PW91 run on Sn4S7Se (R3m), +3.6% biaxial strain in the (0001) plane, other dimensions held finished: mean electron effective mass = 0.24 m_e
DFT (LDA) run on Sn2SiGeO8 (Cmmm), at 2 GPa finished: mean electron effective mass = 0.23 m_e
DFT (LDA) run on SnSi7C8 (Pm) finished: mean electron effective mass = 0.36 m_e
WC run on ScGaMgO4 (R3m) finished: mean electron effective mass = 0.41 m_e
DFT (PBE) run on cubic perovskite cesium cadmium fluoride, +3% biaxial strain in the (111) plane finished: mean electron effective mass = 0.41 m_e
vdW-DF-C09 run on tin lead oxide (SnPbO2) (Cmc2_1) finished: mean electron effective mass = 0.24 m_e
DFT (PBEsol) run on PZT 50/50 (Pmm2) (remark: doubtful) finished: mean electron effective mass = 1.00 m_e
DFT (LDA) run on Al2GaBAs4 (P-42m), +2.4% biaxial strain in the (001) plane, other dimensions held finished: mean electron effective mass = 0.22 m_e